Simulation summary

r²SCAN predicts that monoclinic Li4Sr3Sn2N6 in C2/m has a formation energy per atom of -0.6 eV atom⁻¹.

HSE06 predicts that Lu3TaO7 in C2221 has a calculated minimum direct band gap of 5.19 eV, a calculated SOC-corrected band gap of 5.00 eV and a calculated min. direct gap (incl. SOC) of 5.14 eV.

r²SCAN predicts that Mo2Cu3Ga8 in I-43d has an EFG tensor eigenvalue Vzz for Mo of -0.95 ×10²¹ V/m², a η of the EFG at Mo of 0.00, a modulus of the molybdenum nuclear quadrupole coupling e²Qq/h of 0.506 MHz, a highest zero-field quadrupole resonance frequency of the Mo nuclei of 0.152 MHz, an EFG tensor eigenvalue Vzz for Cu of -6.79 ×10²¹ V/m² and a η of the EFG at Cu of 0.09.

r²SCAN predicts that orthorhombic La3Fe2Cu2Si4 in Immm has a d ln M/d ln V of 1.01 and an incompressibility K of 92.3 GPa.